Simulation summary

| Formula | Space group | Case | Functional | Volume [Å³ per atom] |
|---|---|---|---|---|
| SrInSi2 | P4/mmm | at 0.5 GPa | revPBE | 23 |
| Ti₃Zr₂N₅ | R3̄m, no. 166 | uniaxial strain ε = +2% along [11̄00] | PET-OMat-S (machine-learned potential) | 11 |
| MgCo6Ga6 | P6/mmm | - | PBEsol | 13 |
| ZnHgSe₂ | P6₃mc, no. 186 | - | Stillinger-Weber (force field) | 25 |